Calculated properties

crystal, symmetry, system, functional, result
InRh2Ta2, -, "slab model of the (001) surface, thickness: approx. 8 Å, indexing: ordered cell", PBEsol, lattice constant a 3.144 Å; mean distance to the nearest neighbour 2.658 Å; height between the outermost atoms 6.444 Å
Cs2Li2HfSe4, C222, "Rb substituting for Cs, 1 in 8", r2SCAN, lattice constant a 6.357 Å; lattice constant b 14.25 Å; lattice constant c 6.341 Å; mean distance from the doped site to its 16 nearest neighbours 4.040 Å; change in volume per atom -0.726 %
SnHf3S8, P2/m, -, rVV10, lattice constant a 5.870 Å; lattice constant b 3.681 Å; lattice constant c 12.84 Å
LuSBr, Pmmn, "I_S defect, site fraction 1/8", r2SCAN+D3(BJ), lattice constant a 3.922 Å; lattice constant b 5.383 Å; lattice constant c 7.945 Å; mean distance from the doped site to its 4 nearest neighbours 3.024 Å; change in volume per atom 0.963 %